DFT results

Crystal; Space group; Theory; Result
MgPd6Si4; P-6m2; r²SCAN; "spectral width of the hyperbolic regime 0.00 eV; mean imaginary dielectric constant ε₂ due to interband transitions at wavelengths of 800 to 2500 nm 36"
BiF3; Pnma; HSE06; calculated electronic band gap 6.8 eV
Y2Mg3Ni2; Cmmm; r²SCAN; "Y 4d projected DOS at the Fermi level (states/eV per Y atom) 0.84; Ni 3d projected DOS at the Fermi level (states/eV per Ni atom) 0.51"
Sb2S6O21; P-1; r2SCAN+SOC; "valence-band spin splitting 0.00 meV; spin-splitting parameter α of the valence band 0.00 eV Å; conduction-band spin splitting Δc 0.00 meV; conduction-band spin-splitting coefficient α 0.00 eV Å"
L12 TiPt3; Pm-3m; r²SCAN; EFG tensor eigenvalue Vzz for Ti 0.00 ×10²¹ V/m²
LuPbH; P-6m2; r²SCAN; "EFG tensor eigenvalue Vzz for Lu 16.5 ×10²¹ V/m²; Lu-site field-gradient asymmetry parameter 0.00; magnitude of e²qQ/h at the Lu site 1391 MHz; highest nuclear quadrupole resonance frequency of lutetium 298 MHz; EFG tensor eigenvalue Vzz for Pb -72.6 ×10²¹ V/m²; Pb-site field-gradient asymmetry parameter 0.00"
ordered Mg0.5Zn1.5Cu; P63/mmc; r²SCAN; "Cu 3d orbital occupancy per atom 9.8; barycentre of the filled part of the Cu 3d band referenced to the Fermi energy -3.52 eV; Zn 3d orbital occupancy per atom 10; barycentre of the filled part of the Zn 3d band referenced to the Fermi energy -7.89 eV"
Cs2LiCeCl6; Fm-3m; r2SCAN+U; calculated smallest direct gap 2.15 eV